DFT results

## Ba3SrCd2Sb4 (Cm)
SevenNet-0 (machine-learned potential) results
G_VRH: 13.68 GPa
VRH Young's modulus: 35.75 GPa
largest normal-mode wavenumber at the simulation cell's Brillouin-zone center: 115.3 cm-1
alloy formation enthalpy from the Cmc21 parent compounds Ba2CdSb2 and Sr2CdSb2: -0.144 meV atom⁻¹
Poisson's ratio (Voigt–Reuss–Hill average): 0.307
speed of sound (longitudinal, polycrystalline): 3.021 km s⁻¹

## Mg4S2SeTe (C2/m)
PET-OMat-S (machine-learned potential) results
G_VRH: 39.28 GPa
VRH Young's modulus: 96.36 GPa
Poisson's ratio (Voigt–Reuss–Hill average): 0.227
speed of sound (longitudinal, polycrystalline): 5.500 km s⁻¹
v_t (polycrystal): 3.270 km s⁻¹
Debye temperature from elastic constants: 392.0 K

## Fr3CsBr4Cl4 (Amm2)
PET-MAD-S 1.6 (machine-learned potential) results
G_VRH: 8.24 GPa
VRH Young's modulus: 20.99 GPa
largest normal-mode wavenumber at the simulation cell's Brillouin-zone center: 250.4 cm-1
alloy formation enthalpy from the C2/m parent compounds FrBrCl and CsBrCl: -11.66 meV atom⁻¹
Poisson's ratio (Voigt–Reuss–Hill average): 0.273
speed of sound (longitudinal, polycrystalline): 2.485 km s⁻¹

## Ga2In2AlN5 (R-3m)
GGA-PBEsol results
G_VRH: 117.3 GPa
VRH Young's modulus: 296.8 GPa
single-crystal elastic constant C11: 390.9 GPa
single-crystal elastic constant C12: 141.6 GPa
single-crystal elastic constant C13: 93.83 GPa

## Be2SnPbPAs3 (P1)
MACE-MPA-0 (machine-learned potential) results
G_VRH: 31.41 GPa
VRH Young's modulus: 81.63 GPa
largest normal-mode wavenumber at the simulation cell's Brillouin-zone center: 549.1 cm-1
alloy formation enthalpy from the C2 parent compounds Be2Sn2PAs3 and Be2Pb2PAs3: -5.744 meV atom⁻¹
Poisson's ratio (Voigt–Reuss–Hill average): 0.299
speed of sound (longitudinal, polycrystalline): 4.446 km s⁻¹

## La2Ag3Si (Pmm2)
SevenNet-l3i5 (machine-learned potential) results
G_VRH: 19.89 GPa
VRH Young's modulus: 54.04 GPa
Poisson's ratio (Voigt–Reuss–Hill average): 0.358
speed of sound (longitudinal, polycrystalline): 3.558 km s⁻¹
v_t (polycrystal): 1.671 km s⁻¹
Debye temperature from elastic constants: 192.9 K

## Sr2HgAs2 (Cmc21)
PET-MAD-S 1.6 (machine-learned potential) results
G_VRH: 23.06 GPa
VRH Young's modulus: 58.05 GPa
largest normal-mode wavenumber at the simulation cell's Brillouin-zone center: 169.9 cm-1
Poisson's ratio (Voigt–Reuss–Hill average): 0.259
speed of sound (longitudinal, polycrystalline): 3.422 km s⁻¹
v_t (polycrystal): 1.953 km s⁻¹

## CdSc2SeTe3 (P1)
PET-OMat-S (machine-learned potential) results
G_VRH: 6.45 GPa
VRH Young's modulus: 17.22 GPa
Poisson's ratio (Voigt–Reuss–Hill average): 0.334
speed of sound (longitudinal, polycrystalline): 2.441 km s⁻¹
v_t (polycrystal): 1.219 km s⁻¹
Debye temperature from elastic constants: 123.0 K

## LaSnP2 (P4/mmm)
GGA-PBEsol results
G_VRH: 29.67 GPa
VRH Young's modulus: 78.44 GPa
largest normal-mode wavenumber at the simulation cell's Brillouin-zone center: 267.9 cm-1
Poisson's ratio (Voigt–Reuss–Hill average): 0.322
speed of sound (longitudinal, polycrystalline): 4.582 km s⁻¹
v_t (polycrystal): 2.348 km s⁻¹

## AsSeCl (P3m1)
PET-OMat-S+D3(BJ) (machine-learned potential) results
G_VRH: 14.48 GPa
VRH Young's modulus: 36.28 GPa
single-crystal elastic constant C11: 77.52 GPa
single-crystal elastic constant C12: 20.72 GPa
single-crystal elastic constant C13: 10.54 GPa
single-crystal elastic constant C33: 23.00 GPa

## Mg2Cd2SeS3 (P1)
PET-MAD-S 1.6 (machine-learned potential) results
G_VRH: 17.42 GPa
VRH Young's modulus: 47.19 GPa
largest normal-mode wavenumber at the simulation cell's Brillouin-zone center: 356.7 cm-1
alloy formation enthalpy from the P1 parent compounds MgCdS2 and MgCdSe2: 2.315 meV atom⁻¹
Poisson's ratio (Voigt–Reuss–Hill average): 0.355
speed of sound (longitudinal, polycrystalline): 4.476 km s⁻¹

## Ge5S4Se (R-3m)
PET-OMAD-S (machine-learned potential) results
G_VRH: 36.47 GPa
VRH Young's modulus: 93.16 GPa
single-crystal elastic constant C11: 117.3 GPa
single-crystal elastic constant C12: 36.77 GPa
single-crystal elastic constant C13: 55.78 GPa
single-crystal elastic constant C33: 95.46 GPa

## Sc4As3S (Cmmm)
PET-MAD-S 1.6 (machine-learned potential) results
G_VRH: 58.87 GPa
VRH Young's modulus: 143.6 GPa
Poisson's ratio (Voigt–Reuss–Hill average): 0.219
speed of sound (longitudinal, polycrystalline): 5.991 km s⁻¹
v_t (polycrystal): 3.592 km s⁻¹
Debye temperature from elastic constants: 436.9 K

## Ta2VAlN2 (P4/nmm)
PET-MAD-S 1.6 (machine-learned potential) results
G_VRH: 119.8 GPa
VRH Young's modulus: 308.7 GPa
single-crystal elastic constant C11: 429.4 GPa
single-crystal elastic constant C12: 227.7 GPa
single-crystal elastic constant C13: 170.5 GPa
single-crystal elastic constant C33: 273.1 GPa

## Sr2Ca2SiGeO8 (C2)
rigid-ion Morse (force field) results
G_VRH: 31.15 GPa
VRH Young's modulus: 82.81 GPa
largest normal-mode wavenumber at the simulation cell's Brillouin-zone center: 897.8 cm-1
alloy formation enthalpy from the F222 parent compounds Sr4SiGeO8 and Ca4SiGeO8: -5.113 meV atom⁻¹
Poisson's ratio (Voigt–Reuss–Hill average): 0.329
speed of sound (longitudinal, polycrystalline): 5.612 km s⁻¹

## Tl2At3 (I41/amd)
PET-MAD-S 1.6 (machine-learned potential) results
G_VRH: 6.64 GPa
VRH Young's modulus: 18.00 GPa
single-crystal elastic constant C11: 41.67 GPa
single-crystal elastic constant C12: 14.10 GPa
single-crystal elastic constant C13: 12.51 GPa
single-crystal elastic constant C33: 29.25 GPa

## Cu2CrS4 (P-42m)
rVV10 results
G_VRH: 15.88 GPa
VRH Young's modulus: 40.86 GPa
single-crystal elastic constant C11: 106.5 GPa
single-crystal elastic constant C12: 17.44 GPa
single-crystal elastic constant C13: 10.23 GPa

## Be2SiCN4 (I212121)
PET-MAD-S 1.6 (machine-learned potential) results
G_VRH: 192.2 GPa
VRH Young's modulus: 462.1 GPa
largest normal-mode wavenumber at the simulation cell's Brillouin-zone center: 1058 cm-1
Poisson's ratio (Voigt–Reuss–Hill average): 0.202
speed of sound (longitudinal, polycrystalline): 12.74 km s⁻¹
v_t (polycrystal): 7.783 km s⁻¹

## Zr2TiAu (P4/mmm)
EAM (force field) results
G_VRH: 27.15 GPa
VRH Young's modulus: 75.58 GPa
single-crystal elastic constant C11: 166.1 GPa
single-crystal elastic constant C12: 78.10 GPa
single-crystal elastic constant C13: 109.0 GPa
single-crystal elastic constant C33: 125.9 GPa

## NbPd2Zn (I4/mmm)
MACE-MPA-0 (machine-learned potential) results
G_VRH: 51.59 GPa
VRH Young's modulus: 139.3 GPa
single-crystal elastic constant C11: 182.3 GPa
single-crystal elastic constant C12: 143.9 GPa
single-crystal elastic constant C13: 129.5 GPa
single-crystal elastic constant C33: 225.5 GPa

## H2InI3Br2 (P1)
MACE-MPA-0+D3(BJ) (machine-learned potential) results
G_VRH: 3.79 GPa
VRH Young's modulus: 9.40 GPa
largest normal-mode wavenumber at the simulation cell's Brillouin-zone center: 1913 cm-1
alloy formation enthalpy from the P1 parent compounds H2InI5 and H2InBr5: 6.182 meV atom⁻¹
Poisson's ratio (Voigt–Reuss–Hill average): 0.241

## Cd2SnSiP4 (I-42m)
GGA-PBEsol results
G_VRH: 32.81 GPa
VRH Young's modulus: 85.59 GPa
single-crystal elastic constant C11: 97.14 GPa
single-crystal elastic constant C12: 59.28 GPa
single-crystal elastic constant C13: 58.44 GPa

## PbNb2O6 (C2/m)
MACE-MPA-0 (machine-learned potential) results
G_VRH: 37.50 GPa
VRH Young's modulus: 98.92 GPa
Poisson's ratio (Voigt–Reuss–Hill average): 0.319
speed of sound (longitudinal, polycrystalline): 4.932 km s⁻¹
v_t (polycrystal): 2.543 km s⁻¹
Debye temperature from elastic constants: 339.6 K
observed: PbNb2O6 (Amm2): Young's modulus 45 GPa (ceramic, approximate, longitudinal direction, ultrasonic frequency), longitudinal speed of sound 3300 m/s, or 3.3 km/s (poled piezoelectric ceramic)

## Ti4WZn3 (P4/mmm)
PET-OMat-S (machine-learned potential) results
G_VRH: 49.72 GPa
VRH Young's modulus: 130.9 GPa
single-crystal elastic constant C11: 162.5 GPa
single-crystal elastic constant C12: 111.0 GPa
single-crystal elastic constant C13: 96.87 GPa
single-crystal elastic constant C33: 140.6 GPa

## Al5B2P2As5 (R3m)
PET-MAD-S 1.6 (machine-learned potential) results
G_VRH: 51.98 GPa
VRH Young's modulus: 128.8 GPa
single-crystal elastic constant C11: 150.2 GPa
single-crystal elastic constant C12: 47.15 GPa
single-crystal elastic constant C13: 38.25 GPa
single-crystal elastic constant C33: 196.2 GPa

## SrZnB2O5 (C2)
GGA-PBEsol results
G_VRH: 28.70 GPa
VRH Young's modulus: 74.90 GPa
Poisson's ratio (Voigt–Reuss–Hill average): 0.305
speed of sound (longitudinal, polycrystalline): 5.056 km s⁻¹
v_t (polycrystal): 2.678 km s⁻¹

## HfZr2SnO8 (P-42m)
MACE-MPA-0 (machine-learned potential) results
G_VRH: 42.24 GPa
VRH Young's modulus: 119.1 GPa
single-crystal elastic constant C11: 314.3 GPa
single-crystal elastic constant C12: 177.2 GPa
single-crystal elastic constant C13: 147.6 GPa
single-crystal elastic constant C33: 409.8 GPa

## BaSr2Y4O9 (R3)
GGA-PBEsol results
G_VRH: 48.72 GPa
VRH Young's modulus: 128.3 GPa
single-crystal elastic constant C11: 198.8 GPa
single-crystal elastic constant C12: 97.41 GPa
single-crystal elastic constant C13: 61.46 GPa
single-crystal elastic constant C33: 209.8 GPa

## Ir2Ni2GeSi (P4mm)
MACE-MPA-0 (machine-learned potential) results
G_VRH: 50.23 GPa
VRH Young's modulus: 140.1 GPa
single-crystal elastic constant C11: 277.7 GPa
single-crystal elastic constant C12: 220.4 GPa
single-crystal elastic constant C13: 163.8 GPa
single-crystal elastic constant C33: 349.8 GPa

## Ge8Si7C (R3m)
GGA-PBEsol results
G_VRH: 55.14 GPa
VRH Young's modulus: 135.9 GPa
single-crystal elastic constant C11: 159.6 GPa
single-crystal elastic constant C12: 50.50 GPa
single-crystal elastic constant C13: 38.70 GPa
single-crystal elastic constant C33: 186.8 GPa

## SrBaSi (P42/mmc)
PET-OMat-S (machine-learned potential) results
G_VRH: 12.01 GPa
VRH Young's modulus: 30.86 GPa
single-crystal elastic constant C11: 40.40 GPa
single-crystal elastic constant C12: 23.22 GPa
single-crystal elastic constant C13: 8.05 GPa
single-crystal elastic constant C33: 55.19 GPa

## K2YCoO4 (Pm)
GGA-PBEsol results
G_VRH: 24.17 GPa
VRH Young's modulus: 64.72 GPa
largest normal-mode wavenumber at the simulation cell's Brillouin-zone center: 626.2 cm-1
maximum site-projected spin moment: 1.534 μ_B
Poisson's ratio (Voigt–Reuss–Hill average): 0.339
speed of sound (longitudinal, polycrystalline): 4.903 km s⁻¹